| formula | space group | case | theory | remark | result |
|---|---|---|---|---|---|
| an isolated pair of neutral Co and As atoms | - | lowest electronic state found, relative to the separate atoms | scalar-relativistic CCSD(T) | not checked against measurements; less sure, as one determinant describes the pair poorly | interaction energy at a separation of 1 Å 98.43 eV |
| Ga₇Co₂Mg₃ | C2/c, monoclinic | geometry optimized at the r²SCAN level, axis convention a < c < b | DFT-PBEsol | - | mean Fermi velocity vF 4.32 ×10⁵ m/s |
| ZrNiBi | F-43m | r2SCAN structure | PBEsol + Boltzmann transport with a constant relaxation time | the same calculation in r2SCAN missed its lab check on Hall coefficients for a constant mean free path | ordinary low-field Hall coefficient RH at 295 K (negative for electrons) -2.30 ×10⁻¹⁰ m³/C |
| Ni₂Si | Pnma, orthorhombic | P atom occupying a Ni lattice site (PNi), Ni 4c site with nearest-neighbor Si at 2.29 Å | DFT-PBEsol | not checked against measurements | relative formation energy of P (most stable site = 0) under extreme Ni-rich conditions, at which a native defect forms at no energy cost 3.89 eV; relative formation energy of P (most stable site = 0) under extreme Si-rich conditions, at which a native defect forms at no energy cost 0.62 eV; relative formation energy of P (most stable site = 0) at chemical potentials midway between the two limits 2.26 eV |
| hydrogen-passivated (2×1) reconstruction of the germanium (001) surface, outside the reaction site | - | reaction SiH3* + H* → SiH2* + H2(g) (elimination from an adsorbed fragment; the group's H leaves with the other site's H) at the two atoms of one dimer (Ge-SiH3 and Ge-H), 2.56 nm² surface cell | rev-vdW-DF2//r2SCAN+rVV10 | not checked against measurements; a spin crossing wasn't calculated; the path's product lies well above the lowest | energy barrier of the reverse surface reaction, from adsorbed products -0.05 eV |
| surface reaction SiH₃Br_ads → SiH₃_ads + Br_ads on single-crystal W(110) | - | - | r2SCAN+rVV10//rev-vdW-DF2 | the same calculation in rev-vdW-DF2 missed its lab check; it probably has a faster way to split; the saddle is mainly another motion than the bond's breaking; further bonds break past the saddle | activation barrier relative to the adsorbed reactant 0.14 eV; apparent activation energy relative to the gas-phase reactant -3.11 eV |
| Al₃Pt₂ | P3̄m1, trigonal | Cl substituting for Al in an off-center position, aluminum site, Wyckoff 1a | PBEsol + defect scattering theory | not checked against measurements; spin-orbit coupling would change it | direction-averaged residual resistivity per atomic percent in the dilute limit 27.1 μΩ cm per at.% |
| AlN | P6₃mc, hexagonal | (0001) I1 intrinsic stacking fault, compressed by 3% perpendicular to the plane, with the work term for that constant stress included | HSE06 on r2SCAN geometries | not checked against measurements | fault energy per unit area 173 mJ/m² |
| GaN(0001), with three Cl for every four top Ga atoms | - | etch step *GaCl2 + *N + HF(g) + HF(g) → *GaCl2-F + *N-H + HF(g) (HF splitting its H-F bond over GaCl2 and N, with a second HF as the proton's relay), 1.05 nm² surface cell | HSE06-D3(BJ)//r2SCAN+rVV10 | not checked against measurements; a better way to the gas may need less; other bonds change too; the polar slab has an unscreened field; the product isn't quite the equation's | desorption energy of the gaseous reaction product 0.02 eV |
| NiCl adsorbed on Al/Ni-terminated NiAl(110) precovered with 6.4 CH per nm² | - | 0.94 nm² cell | r2SCAN+rVV10//rev-vdW-DF2 | the same calculation in rev-vdW-DF2 missed its lab check on clean surfaces; the surface itself rearranges; the layer rearranges into a lower form than its reference | reaction energy of formation from solid nickel, gaseous HCl and gaseous H₂ -0.58 eV; coverage-induced change in adsorption energy from the clean surface (positive if weaker) -0.19 eV |
| a-InGaO (In:Ga = 1:2) | - | Ga atom (bonded to 4 O; 2.88 Å from the defect) at an O vacancy holding one H (charge -1; as H on metal; the missing O was bonded to 1 In and 3 Ga; nearest metals In at 2.0 Å, Ga at 2.1 Å, Ga at 2.2 Å, Ga at 2.4 Å and Ga at 3.2 Å) | HSE06 on r2SCAN geometries | such values missed their lab check; a learned potential made the glass; metals trap two of the electrons, and in HSE06 such forms are almost never as stable as charge +1 | gallium-71 quadrupolar coupling C_Q 15.5 MHz |
| beta-MoB | Cmcm | r2SCAN structure, axes c < a < b | LAK | - | Sharvin conductance per unit area through the (001) plane 1.23 ×10¹⁵ S/m²; Sharvin conductance per unit area through the (100) plane 0.893 ×10¹⁵ S/m²; Sharvin conductance per unit area through the (010) plane 0.959 ×10¹⁵ S/m²; Sharvin conductance per unit area through the (110) plane 0.912 ×10¹⁵ S/m²; Sharvin conductance per unit area through the (101) plane 1.05 ×10¹⁵ S/m²; Sharvin conductance per unit area through the (011) plane 1.19 ×10¹⁵ S/m² |
| tungsten atom replacing platinum in a free-standing 1T-PtSe₂ monolayer | - | - | rev-vdW-DF2 | not checked against measurements | formation energy when neutral (from bcc W and fcc Pt) 1.43 eV |
| N2H4 adsorbed on 4H-SiC(0001), with one H on each top Si atom | - | coverage 1.02 per nm², intact | r2SCAN+rVV10 | - | substrate deformation energy E_def,sub 0.00 eV; deformation energy of the adsorbate -0.01 eV; interaction energy of adsorbate and substrate frozen in their adsorbed geometries -0.18 eV; dispersion component of the adsorption energy from the nonlocal correlation functional -0.12 eV; zero-point energy change upon adsorption (ΔZPE) 0.02 eV; highest harmonic ν̃ of the adsorbate 3543 1/cm |
| InP | - | Li atom occupying an In lattice site (LiIn), charge state -2 | PBEsol (partly with r2SCAN force constants) + T-matrix | not checked against measurements; the defect's scattering is probably a little low; a weak resonance can come from the cell's size; the change in the bonds probably reaches beyond the atoms calculated | resonant frequency of phonon–defect scattering 2.8 THz |
| formation of N(CH₃)₂* and SiF* from SiFN(CH₃)₂* on (101̄1)-oriented hexagonal MoSi₂ with a terminating Si layer | - | - | harmonic transition-state theory on optB88-vdW//rev-vdW-DF2 | the same calculation in rev-vdW-DF2 missed its lab check on barriers; no saddle was found on the path | log10 k_fwd (s⁻¹) at 200 °C 8.5; log10 k_fwd (s⁻¹) at 300 °C 9.5; log10 k_fwd (s⁻¹) at 400 °C 10.3; log10 of the site-normalized backward rate constant in s⁻¹ at unit coverages, 300 °C 9.6 |
| BOC(CH3)(CHC(CH3)(O)) adsorbed on Ir(211) | - | - | rev-vdW-DF2 | this method missed its lab check | ΔE_form (ref. BH₃(g), H₂O(g), CH₄(g), H₂(g)) 0.79 eV |
| one Bi atom on a perfect, vacancy-free 1T-HfSe₂ ML sheet (freestanding) | - | adsorption site, 48-atom periodic sheet | HSE06+rVV10 on r2SCAN+rVV10 geometries | the spin state depends on the k-mesh | HOMO level, with the atom-side vacuum level as zero -4.60 eV; LUMO energy referenced to vacuum at the atom-bearing face -4.29 eV |
| T-phase (P42/nmc) Hf₀.₅Zr₀.₅O₂ (110) film with 6 layers of metal ions and vacuum on both sides | - | indexed using lattice parameters 3.6, 3.6 and 5.2 Å, alternating planes of hafnium and zirconium, uptake of 1 HCl per 26 Å² cell on each face | one-shot HSE06 on r2SCAN+rVV10 orbitals and geometries | not checked against measurements; it may have no barrier to the lower form; sensitive to the arrangement of H; only metastable; the k-mesh can miss a band edge | VBM depth below the mean vacuum level of the two faces 7.91 eV; mean electron affinity of the two faces 2.59 eV; computed band gap (counting any surface states) 5.31 eV |
| Cl-decorated Σ7(321)/[1̄11] STGB in fcc-Rh | - | substituted for Rh, areal solute concentration 3.7 atoms/nm² | PBEsol + Landauer transport | the same calculation in r2SCAN missed its lab check on pure metals' clean boundaries; the solute changed the boundary's structure; may not be converged | ΔγGB (specific resistance change from the clean GB) 0.026 fΩ m²; areal resistance 0.532 fΩ m²; R̄ 55.0 %; area-normalised Landauer conductance, G/A 1.033 ×10¹⁵ S/m² |
| amorphous phase of In-Ga-Zn-O with 1:1:2 cation stoichiometry | - | In atom (with a share of the trapped electrons; neighbours O at 2.08, 2.31, 2.38 and 2.38 Å; nearest metal Zn at 2.53 Å; 2.63 Å from the defect) at an O vacancy (charge 0; the missing O was bonded to 2 In and 2 Zn; nearest metals Zn at 1.7 Å, In at 2.2 Å, In at 2.6 Å, Zn at 3.0 Å and Ga at 3.1 Å) | r2SCAN ΔSCF | not checked against measurements; a learned potential made the glass | XPS chemical shift ΔEb of the In 3d level relative to its mean in the defect-free film -0.40 eV |
| Cr(CO)6 adsorbed on bare Si(100), with buckled dimers (p(2×2)) | - | coverage 0.85 per nm², intact | r2SCAN+rVV10 | - | shortest adsorbate–surface C–Si distance 1.96 angstrom; shortest adsorbate–surface O–Si distance 1.83 angstrom; largest Δr(C–O) upon adsorption 0.166 angstrom; largest Δr(Cr–C) upon adsorption 0.120 angstrom |
| gas-phase reaction e + FeF(CO)₂ → CO⁺ + FeF(CO) + 2e | - | - | B2GP-PLYP-D3(BJ)//ωB97X-D3(BJ) | not checked against measurements; a ground state's spin is unsure; spin-contaminated | thermochemical threshold at 0 K 14.36 eV |
| [Al(CH₃CH(CH₂)CH₃)2(Me-amd)] adsorbed on a (111)-oriented Al₃Sc substrate with a mixed Al/Sc terminating layer | - | Me-amd: N,N'-dimethylacetamidinate | RPBE//rev-vdW-DF2 | the same calculation in rev-vdW-DF2 missed its lab check | adsorption energy, with more negative values meaning stronger binding 0.52 eV; formation energy relative to Al(s), CH₄(g), NH₃(g) and H₂(g) 11.35 eV |